- B2 TiRu in Pm-3m, #221: PBE DOS within ~0.2 eV of E$_F$ 0.259 states/eV per atom, mean carrier speed at the Fermi energy 7.054 10⁵ m/s, intraband plasma frequency ω$_p$ (isotropic average) 4.741 eV, (ρλ)_avg over directions 15.35 10⁻¹⁶ Ω m²
- TiMoN$_2$ in P6$_3$/mmc, #194: r2SCAN+SOC DOS within ~0.2 eV of E$_F$ 0.593 states/eV per atom